[WC] YZr3Al8 (P3m1), neutral Zr-on-Al antisite (site 1 of 4), 36-atom cell, from the pure elements (remark: doubtful: it includes the strain energy of another functional's geometry): defect formation enthalpy ΔH_f = 1.0 eV
[HSE06 hybrid DFT] Lu2Te3 (Fddd), neutral H interstitial, 40-atom cell, Te-rich (remark: doubtful: it includes the strain energy of another functional's geometry): defect formation enthalpy ΔH_f = 2.0 eV